Calculated properties

We ran PBE on trigonal MgCd2CuO4 [P3m1] and found that its net spin moment is 0.08 μ_B/atom.